Simulation summary

compound & symmetry & case & functional & remark & result \\
\hline
monoclinic Ni$_{5}$V(001) surface & P2/m & - & RPBE & on (001), next to Ni & DFT-RPBE CO$_{2}$ dissociation barrier starting from the gas-phase molecule 1.23 eV; RPBE transition-state energy for CO$_{2}$ dissociation 1.23 eV; dissociative chemisorption energy of CO$_{2}$ with fragments on neighbouring sites at the RPBE level 0.30 eV \\
tetragonal Pt$_{5}$TiSi(001) surface & I4/mmm & - & RPBE & on the first side of (001), nearest to Pt and Si & DFT-RPBE CO$_{2}$ dissociation barrier starting from the gas-phase molecule 0.63 eV; RPBE transition-state energy for CO$_{2}$ dissociation 0.63 eV \\
YPd4Cu6Au2 & Immm & (001) surface & RPBE & on the YPd4 side of (001), C next to Pd, O to Pd and Y & DFT-RPBE CO$_{2}$ dissociation barrier starting from the gas-phase molecule 0.81 eV; DFT-RPBE CO$_{2}$ dissociation barrier relative to the adsorbed molecule 1.48 eV; RPBE transition-state energy for CO$_{2}$ dissociation 0.81 eV; dissociative chemisorption energy of CO$_{2}$ with fragments on neighbouring sites at the RPBE level 0.10 eV \\
cubic Ti$_{4}$GaSe$_{4}$S$_{4}$(100) surface & F$\bar{4}$3m & - & RPBE & on (100), nearest to Ti & DFT-RPBE CO$_{2}$ dissociation barrier starting from the gas-phase molecule 1.32 eV; dissociative chemisorption energy of CO$_{2}$ with fragments on neighbouring sites at the RPBE level 0.52 eV; RPBE transition-state energy for CO$_{2}$ dissociation 1.32 eV \\
monoclinic Zn$_{11}$Ni$_{8}$MgGe$_{4}$(001) surface & Cm & - & RPBE & on the Zn side of (001), C next to Ni, O to Mg and Zn & DFT-RPBE CO$_{2}$ dissociation barrier starting from the gas-phase molecule 0.79 eV; dissociative chemisorption energy of CO$_{2}$ with fragments on neighbouring sites at the RPBE level 0.02 eV; RPBE transition-state energy for CO$_{2}$ dissociation 0.79 eV \\
rhombohedral cuprous chromite (CuCrO$_{2}$) & R$\bar{3}$m & (01$\bar{1}$2) facet & RPBE & on (01−12), next to Cr & DFT-RPBE CO$_{2}$ dissociation barrier starting from the gas-phase molecule 1.91 eV; RPBE transition-state energy for CO$_{2}$ dissociation 1.91 eV; dissociative chemisorption energy of CO$_{2}$ with fragments on neighbouring sites at the RPBE level 0.92 eV \\
tetragonal Pt$_{5}$ScSi(112) surface & P4/mmm & - & RPBE & on (112), nearest to Pt and Sc & DFT-RPBE CO$_{2}$ dissociation barrier starting from the gas-phase molecule 0.71 eV; DFT-RPBE CO$_{2}$ dissociation barrier relative to the adsorbed molecule 0.82 eV; RPBE transition-state energy for CO$_{2}$ dissociation 0.71 eV; dissociative chemisorption energy of CO$_{2}$ with fragments on neighbouring sites at the RPBE level 0.36 eV \\
orthorhombic Rh$_{2}$Ni(110) surface & Immm & - & RPBE & on (110), nearest to Ni and Rh & DFT-RPBE CO$_{2}$ dissociation barrier starting from the gas-phase molecule 1 eV; dissociative chemisorption energy of CO$_{2}$ with fragments on neighbouring sites at the RPBE level -0.31 eV; RPBE transition-state energy for CO$_{2}$ dissociation 1.00 eV \\
orthorhombic Co$_{2}$VB$_{4}$(010) surface & Immm & - & RPBE & on (010), C next to Co, O to B and Co & DFT-RPBE CO$_{2}$ dissociation barrier starting from the gas-phase molecule 1.42 eV; RPBE transition-state energy for CO$_{2}$ dissociation 1.42 eV; dissociative chemisorption energy of CO$_{2}$ with fragments on neighbouring sites at the RPBE level -0.33 eV \\
Ba2Pd6Si & R-3m & (10-11) surface & RPBE & on (10−11), next to Ba and Pd & DFT-RPBE CO$_{2}$ dissociation barrier starting from the gas-phase molecule 0.42 eV; DFT-RPBE CO$_{2}$ dissociation barrier relative to the adsorbed molecule 0.85 eV; RPBE transition-state energy for CO$_{2}$ dissociation 0.42 eV \\
V3Ni13Cu2 & Cmmm & (010) surface & RPBE & on the Ni side of (010), next to Ni & DFT-RPBE CO$_{2}$ dissociation barrier starting from the gas-phase molecule 0.74 eV; RPBE transition-state energy for CO$_{2}$ dissociation 0.74 eV; dissociative chemisorption energy of CO$_{2}$ with fragments on neighbouring sites at the RPBE level 0.63 eV \\
hexagonal Sn$_{2}$Pt$_{3}$Pd$_{3}$Si(11$\bar{2}$1) surface & P$\bar{6}$2m & - & RPBE & on the PtSi side of (11−21), nearest to Pt and Si & DFT-RPBE CO$_{2}$ dissociation barrier starting from the gas-phase molecule 0.78 eV; dissociative chemisorption energy of CO$_{2}$ with fragments on neighbouring sites at the RPBE level 0.36 eV \\